Computed values

We ran r²SCAN+D3 on orthorhombic Cu₃PS₄ (copper thiophosphate) (space group Pmn2₁) and found that its ΔH_f is -0.4 eV/atom. When tetragonal VNaO₂ (space group I4₁/a) is calculated with r²SCAN, the total magnetic moment per atom is 0.0 μ_B/atom. We ran r²SCAN+U on monoclinic CrFe₃O₆ (space group C2) and found that its largest atom-resolved magnetic moment is 3.91 Bohr magnetons and its E(lowest non-FM order) − E(FM) is -192 meV per magnetic atom. We ran HSE on Li2BeH(NH2)3 (space group P1) and found that its computed E_g is 5.2 eV.